## Ga2STe2 (C2/m), +3.6% shear strain between [001] and [010]
r2SCAN+D3(BJ) results
nearest-neighbor distance averaged over all atoms: 2.387 angstrom
shortest Te nearest-neighbour distance: 2.661 angstrom
longest Te bond length in the first coordination shell: 2.694 angstrom

## Sn2NbZrSe8 (Pm), on the lattice of ZrNbSn2S8
r2SCAN+D3(BJ) results
nearest-neighbor distance averaged over all atoms: 2.609 angstrom
average distance from the Se site to the atoms in its nearest-neighbour shell: 2.641 angstrom